DFT results

r²SCAN gives diffusion of interstitial nitrogen in Mo$_2$C (Pbcn) (N kicks out a host C in its rest configuration, highest-energy saddle point for 3D diffusion, 4×Mo around N, displaced host C) a lowest of the three local vibrational mode energies of N (host atoms fixed) of 71 meV, a second-lowest of the three local vibrational mode energies of N (host atoms fixed) of 80 meV and an energy of the highest of the three local vibrational modes of N in a frozen host lattice of 92 meV.